Computed values

- orthorhombic LiGaSi2O6 [C222]: r²SCAN electron band mass 0.54 m_0
- triclinic Sb3AsO4F4 [P1]: HSE06+D3(BJ) (remark: doubtful: it relaxed to a cell whose proportions differ from the given one's by over 8%) electron band mass 1.08 m_0